Calculated properties

RPBE gives the (110) facet of monoclinic Pt3Si an E_ads(H) from RPBE of -0.42 eV, a DFT-RPBE OH adsorption energy of -0.08 eV and a H adsorption energy minus OH adsorption energy (RPBE) of -0.33 eV.
r2SCAN meta-GGA predicts that BeCaO5Y2 [Pnma, orthorhombic] has a cell volume per atom of 11 Å^3/atom.
HSE06+D3 gives GaGeTe [R-3m] an E_form of -0.3 eV per atom.
r2SCAN+rVV10 predicts that Rb4SiTe4 [P4_2/nmc, tetragonal] has a cell volume per atom of 42 Å^3/atom.
r2SCAN+rVV10 predicts that the (011) facet of Ag2S2SiTe [Imm2, orthorhombic] (remark: perhaps lowered by a distortion) has a surface energy γ of 0.4 J/m^2.
HSE06 hybrid DFT predicts that AuNa2Sb [Cmcm, orthorhombic] has a theoretical VBM–CBM gap of 0.7 eV.
r2SCAN+rVV10 predicts that HfSi2O6 [C2/c] has a cell volume per atom of 13 Å^3/atom.
r2SCAN meta-GGA predicts that the (10-12) facet of SSb3Zr5 [P6_3/mcm, hexagonal] has a surface energy γ of 1.1 J/m^2.